{"compound": "amorphous In-Zn oxide (In:Zn = 1:3)", "system": "O atom (bonded to 2 In and 2 Zn; 3.18 Å from the defect) at an O vacancy (charge 0; the missing O was bonded to 1 In and 3 Zn; nearest metals Zn at 1.7 Å, Zn at 1.8 Å, In at 2.0 Å, Zn at 2.4 Å and In at 3.3 Å)", "method": "HSE06 on r²SCAN geometries", "remark": "such values missed their lab check; a learned potential made the glass", "¹⁷O NMR quadrupolar coupling parameter C_Q [MHz]": -1.65}
{"compound": "gas-phase reaction Ti(OEt)4 + H2O → Ti(OH)(OEt)3 + EtOH", "method": "CCSD(T)//PBE0-D3(BJ)", "remark": "not checked against measurements; the saddle lies below the separated products; the barrier from the reactants' complex may be much higher", "single-step enthalpy barrier at 298 K from separated reactants [kJ mol⁻¹]": 7.3}
{"compound": "polar orthorhombic Hf0.5Zr0.5O2 with Ti substituting for 6.25% of the cations", "system": "(001) layer biaxially strained by -1%, one Hf15Zr15Ti2O64 quasirandom cell, no configurational averaging", "method": "r²SCAN+rVV10", "effective coordination number of oxygen": 3.4, "average bond distance of O to its bonded neighbors [Å]": 2.119}
{"compound": "SiF3 on the Si-terminated (10-12) surface of TaSi2", "method": "rev-vdW-DF2", "remark": "this method missed its lab check", "formation energy referenced to gas-phase HF, SiH4 and H2 [eV]": -4.45}
{"compound": "a-TiO2 (4.1 OH/nm²)", "system": "MoO2Cl2 adsorbed on a full inhibitor layer of ethanol (bound by EtOH + OH* → C2H5O* + H2O; 4.1 per nm²), 1.46 nm² supercell, gas pressure 10 Pa", "method": "transition-state theory on rev-vdW-DF2//r²SCAN+rVV10", "remark": "not checked against measurements; one patch of a glass that a learned potential made; with estimated vibrations", "log10 θeq of the intact molecule at 400 °C, neglecting reactions": -7.4}
{"compound": "the reaction Ti(CH3CH(CH3)O)(NH2)* → Ti(CH3CH(CH3)OH)(NH)* on N/Ti-terminated TiN(100)", "method": "optB88-vdW//rev-vdW-DF2", "remark": "this method puts whole depositions too far uphill", "reaction energy with each species adsorbed separately [eV]": 1.90}
{"compound": "the gas-phase dissociation SiMe2⁺ → SiMe⁺ + CH3", "method": "ωB97M-V//ωB97X-D3(BJ)", "remark": "not checked against measurements", "dissociation energy (T = 0 K) [eV]": 2.27}
{"compound": "single W dopant replacing a host atom 4.2 Å under the Ru(0001) surface", "method": "rev-vdW-DF2", "z(W) − z(top atoms of clean surface) [Å]": -4.18, "W off-centering distance [Å]": 0.01, "distance from the tungsten atom to its nearest ruthenium neighbor [Å]": 2.66, "Bader charge of the tungsten atom [e]": 0.80, "maximum host-atom displacement Δr_max [Å]": 0.03}
{"compound": "aqueous cleavage of the Si-H bond of Si(SiH3)3-H (a cluster model of silicon) by water (helped by F⁻)", "system": "plus 3 explicit H2O, etchant conc. 1 M, proceeding associatively on a path other than the lowest found", "method": "LC-ωPBE-D3(BJ)/SMD//B3LYP-D4", "remark": "this method missed its lab check", "ΔG‡ at 25 °C (maximum rise in G from the reactants or any prior minimum) [kJ mol⁻¹]": 160.7}
{"compound": "monoclinic ZrO2", "space_group": "P21/c", "system": "Si on Zr's site next to interstitial H, charge -1, C1 symmetry", "method": "DFT (r2SCAN)", "Si–H bond length at the defect [Å]": 1.403, "net μ_spin [Bohr magnetons]": 0}
{"compound": "PH3 on a free-standing MoS2 monolayer", "system": "adsorbed as the whole molecule, 0.72 per square nanometre", "method": "HSE06-D3//r²SCAN+rVV10", "remark": "not checked against measurements", "binding energy to the surface (negative if bound) [eV]": -0.29}
{"compound": "diamond cubic Si", "space_group": "No. 227", "system": "substitutional Tl (Tl(Si)), charge -1, atom: Si with 3 Si at 2.33 Å and 1 Tl at 2.53 Å, 2.5 Å from the defect", "method": "HSE06 ΔSCF on r²SCAN geometries", "remark": "such values missed their lab check; one k-point can split like atoms by about 0.3 eV; the frozen core may make Si's shifts 10 to 20% too large", "Si 2p BE shift vs. pristine crystal [eV]": -0.79}
{"compound": "indium-doped wurtzite GaN (8.33% of cation sites)", "system": "single-domain (0001) epitaxial film, -2% biaxial strain, alloy modeled by one Ga44In4N48 SQS", "method": "DFT (LDA)", "remark": "not checked against measurements", "stiffness tensor element c11 [GPa]": 381, "stiffness tensor element c12 [GPa]": 166, "stiffness tensor element c13 [GPa]": 112, "stiffness tensor element c33 [GPa]": 432, "stiffness tensor element c44 [GPa]": 87}
{"compound": "GaN(0001) with a mixed 3:1 OH:H2O termination, one group on every top Ga atom", "system": "reaction OH* + BuSH → SBu* + H2O (BuSH = butanethiol), 1.05 nm² supercell, gas pressure 10 Pa", "method": "transition-state theory on optB88-vdW//r²SCAN+rVV10", "remark": "r2SCAN+rVV10 missed its lab check on sticking probabilities; a lower path may exist; other bonds change too; the polar slab has an unscreened field; the slab has a lower form", "log10 of the net turnover frequency in s⁻¹ at 150 °C, neglecting competing reactions": -8.4, "log10 of the net turnover frequency in s⁻¹ at 250 °C, neglecting competing reactions": -7.3, "log10 of the net turnover frequency in s⁻¹ at 350 °C, neglecting competing reactions": -6.5, "log10 of the net turnover frequency in s⁻¹ at 450 °C, neglecting competing reactions": -6.0}
{"compound": "Si–N bond cleavage by aqueous HF2⁻ in the silicon nitride cluster model Si(NHSiH3)F2-NHSiH3", "system": "extra explicit waters: 3, etchant: 1 M, mechanism: associative", "method": "r²SCAN-D4/SMD//B3LYP-D4", "remark": "this method missed its lab check", "ΔGRC relative to isolated reactants (T = 25 °C) [kJ mol⁻¹]": 20.7, "activation free energy from the separated reactants to the first transition state (Si–F bond formation) at 25 °C [kJ mol⁻¹]": 26.2, "G(first intermediate, adduct) − G(separated reactants) at 25 °C [kJ mol⁻¹]": -10.9, "ΔG(separated reactants → TS2) at 25 °C with 2 H transfers in TS2 [kJ mol⁻¹]": 0.4, "ΔG of the second intermediate vs. separated reactants (adduct, 25 °C) [kJ mol⁻¹]": -0.8, "free energy of the Si–F bond-forming transition state TS3 relative to the isolated reactants at 25 °C [kJ mol⁻¹]": 13.5}
{"compound": "gas-phase reaction Mo(MeCp)(CO)2(NO) → Mo(MeCp)(CO)(NO) + CO", "method": "ωB97M(2)//PBE0-D3(BJ)", "remark": "this method missed its lab check", "enthalpy of bond dissociation at 298 K [kJ mol⁻¹]": 208.8}
{"compound": "gaseous RuClBr", "system": "name: bromochlororuthenium", "method": "binary-encounter-Bethe (BEB) theory on Hartree-Fock orbitals with an ωB97M-V threshold", "remark": "not checked against measurements; Hartree-Fock's electronic state may differ from DFT's", "electron-impact ionisation rate coefficient for Maxwellian electrons at kT = 2 eV [m³/s]": 3e-16, "electron-impact ionisation rate coefficient for Maxwellian electrons at kT = 3 eV [m³/s]": 2.7e-15, "electron-impact ionisation rate coefficient for Maxwellian electrons at kT = 5 eV [m³/s]": 1.7e-14, "electron-impact ionisation rate coefficient for Maxwellian electrons at kT = 10 eV [m³/s]": 8.7e-14}
{"compound": "gas-phase dissociative electron attachment e⁻ + PH2(tBu) → PH2 + tBu⁻", "method": "B2GP-PLYP-D3(BJ)//ωB97X-D3(BJ)", "remark": "not checked against measurements", "thermodynamic threshold energy at 0 K [eV]": 2.85}
{"compound": "bare copper(111)", "system": "reaction AlMe3 → AlMe2* + Me* (AlMe3 = trimethylaluminium), slab cell with a surface area of 0.88 nm²", "method": "r²SCAN+rVV10", "remark": "not checked against measurements", "energy change of reaction from isolated reactants to adsorbed products [eV]": -1.12}
{"compound": "amorphous SiO2 with a surface OH density of 4.1 nm⁻²", "system": "band of the O-H stretch of hydrogen-bonded OH bonded to Si (the lower in wavenumber of 2 such; one mode per cell) at the reacting site before the step O-H* + SiMe3(NMe2) → O-SiMe2(NMe2)* + CH4, A_cell = 1.5 nm²", "method": "DFT (PBEsol)", "remark": "not checked against measurements; one small patch, and a learned potential made the glass", "integrated IR absorption intensity per cell, polarised along the surface normal [km/mol]": 0.1}
{"compound": "gas-phase reaction SiCl(CH3)3 + cyclo[NHSiH2NHSiH2] → Si(CH3)3(cyclo[NSiH2NHSiH2]) + HCl", "system": "second reactant: a molecular model of a silazane ring of two Si; surface modeled: silicon nitride", "method": "transition-state theory with Eckart tunneling on CCSD(T)//ωB97X-D3(BJ)", "remark": "not checked against measurements; a structure keeps a stray imaginary mode", "common logarithm of the high-pressure limiting rate coefficient in cm³ molecule⁻¹ s⁻¹ at 100 °C": -31.3, "common logarithm of the high-pressure limiting rate coefficient in cm³ molecule⁻¹ s⁻¹ at 200 °C": -28.0, "common logarithm of the high-pressure limiting rate coefficient in cm³ molecule⁻¹ s⁻¹ at 300 °C": -25.8, "common logarithm of the high-pressure limiting rate coefficient in cm³ molecule⁻¹ s⁻¹ at 400 °C": -24.2}
{"compound": "the gas-phase reaction Zn(NMe2) → Zn + NMe2", "method": "CCSD(T)//PBE0-D3(BJ)", "remark": "not checked against measurements", "enthalpy of bond dissociation at 298 K [kJ mol⁻¹]": 49.9}
{"compound": "gas-phase dissociative electron attachment e⁻ + Ti(NH2)2(NMe2) → Ti(NH2)(NMe2) + NH2⁻", "method": "B2GP-PLYP-D3(BJ)//ωB97X-D3(BJ)", "remark": "not checked against measurements; a structure keeps a stray imaginary mode", "thermodynamic threshold energy at 0 K [eV]": 3.47}
{"compound": "reactant complex (RC) for the insertion reaction MoOF4 + SiCl2 → MoO(SiCl2F)F3 in the gas phase", "system": "singlet spin state", "method": "ωB97M-V//ωB97X-D3(BJ)", "remark": "not checked against measurements", "enthalpy at 298 K with respect to the infinitely separated reactants [kJ mol⁻¹]": -37.5}
{"compound": "gaseous S(OH)2", "system": "name: dihydroxosulfur", "method": "ωB97M-V//ωB97X-D3(BJ)", "remark": "not checked against measurements; the ion is at best metastable", "adiabatic electron affinity Eea [eV]": -0.05, "vertical photodetachment energy of the anion [eV]": 2.47}
{"compound": "aqueous half-reaction [AsO2(OH)2]⁻ + 2 H⁺ + 2 e⁻ ⇌ [AsO(OH)2]⁻ + H2O", "method": "ωB97M-V/SMD//B3LYP-D4 with no outer waters", "remark": "this method missed its lab check; the method's mean absolute error on like measurements is 0.49 V", "standard half-cell reduction potential versus SHE [V]": 0.35}
{"compound": "V_O + 2 F near the m-HfO2(001)/a-SiO2 interface", "system": "located in the monoclinic-phase HfO2, 0.2 Å off interface #1", "method": "DFT (r2SCAN)", "remark": "one site in one model; the defect moves or rebonds away from this site; includes a wider rearrangement of the stack; not checked against measurements", "binding energy (positive if bound) relative to 2 free F atoms (Fermi level at the VBM of monoclinic HfO2) [eV]": 4.76, "binding energy (positive if bound) relative to 2 free F atoms (Fermi level at mid-gap of monoclinic HfO2) [eV]": 9.35}
{"compound": "amorphous phase of In-Ga-Zn-O with 3:1:2 cation stoichiometry", "system": "O atom (bonded to 2 In, 1 Ga and 1 Zn; to 1 In, 1 Ga and 1 Zn without the defect; 2.64 Å from the defect) at interstitial H (charge -1; as H on metal; nearest metals Zn at 1.7 Å, In at 1.9 Å, Ga at 2.4 Å, Zn at 3.2 Å and In at 3.3 Å)", "method": "LAK on r²SCAN geometries", "remark": "such values missed their lab check; a learned potential made the glass; usually not the lowest form at this charge", "¹⁷O NMR quadrupolar coupling parameter C_Q [MHz]": 2.25}
{"compound": "amorphous phase of In-Ga-Zn-O with 2:2:1 cation stoichiometry", "system": "O atom (bonded to 1 In, 2 Ga and 1 Zn; 2.36 Å from the defect) at interstitial H (charge +1; as a hydroxyl; nearest metals Ga at 2.4 Å, Zn at 2.5 Å, Ga at 2.5 Å, Ga at 2.8 Å and In at 2.9 Å)", "method": "DFT (r2SCAN)", "remark": "not checked against measurements; a learned potential made the glass; includes a lasting rearrangement of the glass; without the cell's charged background, about 0.2 eV higher per unit of positive charge; with the core hole its sign may differ", "ΔEB(O 1s, initial state) with respect to the pristine-film O average [eV]": 0.31, "initial-state contribution to the O 1s binding energy shift, referenced to the same atom with no defect present [eV]": 0.20}
{"compound": "amorphous InGaO_x (In/Ga = 1/1)", "system": "O atom (bonded to 2 In and 1 Ga; 2.33 Å from the defect) at an O vacancy (charge +2; the missing O was bonded to 3 In and 1 Ga; nearest metals Ga at 2.0 Å, In at 2.3 Å, In at 2.5 Å, In at 2.7 Å and In at 3.3 Å)", "method": "HSE06 on r²SCAN geometries", "remark": "such values missed their lab check; a learned potential made the glass", "¹⁷O NMR quadrupolar coupling parameter C_Q [MHz]": 6.67}
{"compound": "vacuum-separated ZrO2 (001) slab containing 6 cation planes and constructed from the non-centrosymmetric orthorhombic structure (space group Pca2_1)", "system": "1×2 slab, polar direction c, coverage of 2 OH⁻ (positive face) and 2 H⁺ (negative face) per 53 Å² cell, 1 substitutional Si per cell on the Zr sublattice in the positive face's first cation plane", "method": "r²SCAN+rVV10", "remark": "not checked against measurements", "mean Si ECoN": 4.0, "mean Si–ligand bond length [Å]": 1.665, "average net Bader charge per Si atom [e]": 3.18, "mean bond-vector change far from the dopant atoms [Å]": 0.01}
{"compound": "gaseous Si(SiCl3)Cl", "system": "name: chloro(trichlorosilyl)silicon", "method": "ωB97M-V//ωB97X-D3(BJ)", "vertical ionization potential [eV]": 8.94, "adiabatic ionisation energy [eV]": 8.48}